Calculated properties

At the r2SCAN level, a Zn atom (bonded to 4 O; 3.85 Å from the defect) at an O vacancy (charge +2; the missing O was bonded to 1 In and 3 Zn; nearest metals Zn at 2.0 Å, Zn at 2.3 Å, In at 2.6 Å, Zn at 2.7 Å and Zn at 3.3 Å) in In-Zn-O in the amorphous phase (In:Zn at. ratio 1:3) (remark: not checked against measurements; a learned potential made the glass; without the cell's charged background, about 0.2 eV higher per unit of positive charge; with the core hole its sign may differ) shows a Zn 1s binding energy shift without final-state effects, relative to the Zn average in the defect-free film of -0.12 eV and an initial-state Zn 1s core-level binding energy shift relative to the same atom in the defect-free structure of 0.03 eV.
At the r2SCAN level, a Zn atom (bonded to 4 O; 2.35 Å from the defect) at an O vacancy holding one H (charge -1; as H on metal; the missing O was bonded to 4 Zn; nearest metals Zn at 1.6 Å, Zn at 1.8 Å, Zn at 1.9 Å, Zn at 2.1 Å and Zn at 2.9 Å) in Ga-Zn-O in the amorphous phase (Ga:Zn at. ratio 1:2) (remark: not checked against measurements; a learned potential made the glass; it may ionize in a larger cell; metals trap two of the electrons, and in HSE06 such forms are almost never as stable as charge +1; without the cell's charged background, about 0.2 eV higher per unit of positive charge; with the core hole its sign may differ) shows a Zn 1s binding energy shift without final-state effects, relative to the Zn average in the defect-free film of -0.12 eV and an initial-state Zn 1s core-level binding energy shift relative to the same atom in the defect-free structure of -0.12 eV.
According to r2SCAN, a Zn atom (bonded to 4 O; 2.64 Å from the defect) at interstitial H (charge +1; as a hydroxyl; nearest metals Zn at 2.3 Å, Zn at 2.4 Å, Zn at 2.4 Å, In at 2.5 Å and Zn at 2.6 Å) in amorphous In-Ga-Zn-O (In:Ga:Zn = 1:1:4) (remark: not checked against measurements; a learned potential made the glass; includes a lasting rearrangement of the glass; without the cell's charged background, about 0.2 eV higher per unit of positive charge; with the core hole its sign may differ) has a Zn 1s binding energy shift without final-state effects, relative to the Zn average in the defect-free film of 0.03 eV and an initial-state Zn 1s core-level binding energy shift relative to the same atom in the defect-free structure of 0.11 eV.
At the r2SCAN level, a Zn atom (bonded to 4 O; 3.75 Å from the defect) at interstitial H (charge +1; as a hydroxyl; nearest metals Zn at 2.5 Å, Zn at 2.5 Å, In at 2.7 Å, Ga at 3.0 Å and Ga at 3.0 Å) in a-InGaZnO4 (cooling rate 270 K/ps) (remark: not checked against measurements; a learned potential made the glass; without the cell's charged background, about 0.2 eV higher per unit of positive charge; with the core hole its sign may differ) shows a Zn 1s binding energy shift without final-state effects, relative to the Zn average in the defect-free film of -0.59 eV and an initial-state Zn 1s core-level binding energy shift relative to the same atom in the defect-free structure of 0.17 eV.